DFT results

triclinic cadmium pyroborate (Cd₂B₂O₅) (P1̄), Hg_B center (site 1 of 2), 1 in 8; r2SCAN meta-GGA; theoretical energy separation between the highest filled and lowest empty states 0.356 eV
trigonal HfZr₂SSe₅ (P3m1), As_Se center (site 3 of 5), 1 in 20; r²SCAN+D3(BJ); theoretical energy separation between the highest filled and lowest empty states 0.000 eV
CdBiS2Cl (C2/m), Te substituting for Cl, 1 in 6; r2SCAN meta-GGA; theoretical energy separation between the highest filled and lowest empty states 0.412 eV
Pb4Sn3S7 (Cm); revTPSS (remark: doubtful: the k-points may have missed a band edge, or a crossing of bands); theoretical energy separation between the highest filled and lowest empty states 0.042 eV
orthorhombic TaNb₇P₈ (Amm2), neutral Ta_Nb center (site 2 of 5), 32-atom cell; DFT (PBEsol); theoretical energy separation between the highest filled and lowest empty states 0.000 eV
rhombohedral Ga₄Al₃P₃Sb₄ (R3m), Si_P center (site 3 of 3), 8.33% Si; DFT (PBEsol); theoretical energy separation between the highest filled and lowest empty states 0.000 eV
Si5Ge2Sn3 (Imm2), neutral Ge vacancy (next to 4 Si), 30-atom cell; OFR2; theoretical energy separation between the highest filled and lowest empty states 0.000 eV
orthorhombic Pb₈Se₃Te₅ (Pmm2), neutral V_Te center (site 1 of 3), 32-atom cell; RS-DDH+SOC (remark: doubtful); theoretical energy separation between the highest filled and lowest empty states 0.000 eV